Calculated properties

Formula & Symmetry & Case & Functional & Result \\
\hline
Y2NiZnSi2 & Pmm2 & - & DFT-r2SCAN & volume per atom 19 Å³/atom \\
Hg2ZnSe3 & P3m1 & pressure: 2 GPa & DFT-HSE06 & volume per atom 26 Å³/atom \\
hafnium diantimonide & P4/nmm & - & OFR2 & density of states within about 0.2 eV of the Fermi energy 0.373 states/eV per atom \\
ZrTiS4Br4 & C2 & - & r2SCAN+D3(BJ) & softest optical mode frequency at q = 0 (negative if unstable) 67.97 cm-1 \\